Calculated properties

orthorhombic Mg$_5$TiAl$_2$ (space group C222) by DFT-PBEsol -> heat of formation 0.04 eV per atom
orthorhombic ordered Mg$_{0.5}$Cd$_{0.5}$Te (space group Amm2) by DFT (LDA) (remark: doubtful: it includes the strain energy of another functional's geometry) -> heat of formation -0.51 eV per atom
tetragonal GeO$_2$ (space group I-4m2) by DFT-HSE06 -> heat of formation -1.67 eV per atom [lab value: GeO2 (phase not stated): formation enthalpy = -554.8 kJ/mol, or -1.917 eV/atom (298 K)]
trigonal AuCu$_4$In (space group P3m1) by PET-OMAD-S (machine-learned potential) -> heat of formation 0.16 eV per atom
tetragonal ZnIn$_2$SnN$_4$ (space group I-4) by r2SCAN+D3(BJ) (remark: doubtful: it includes the strain energy of another functional's geometry) -> heat of formation -0.12 eV per atom
monoclinic ordered Ta$_{0.25}$Nb$_{0.75}$As (space group C2) by DFT-r2SCAN -> heat of formation -0.76 eV per atom
hexagonal AlYZn$_4$ (space group P6/mmm) by DFT-PBEsol -> heat of formation -0.29 eV per atom
monoclinic La$_2$Pd$_4$PtAu$_3$Ag$_2$ (space group Pm) by DFT-PBEsol -> heat of formation -0.60 eV per atom
trigonal Al$_2$Ga$_2$P$_3$As (space group P3m1) by SCAN+rVV10 -> heat of formation -0.54 eV per atom
tetragonal Na$_2$CdSnSe$_4$ (space group I-4) by vdW-DF3-opt1 (remark: doubtful: it relaxed to a cell whose proportions differ from the given one's by over 8%) -> heat of formation -0.70 eV per atom
Ta4C2PS (space group P-6m2) by SevenNet-l3i5 (machine-learned potential) -> heat of formation -0.76 eV per atom
cubic Ti$_2$IrRh (space group Fm-3m) by DFT-PBEsol -> heat of formation -0.78 eV per atom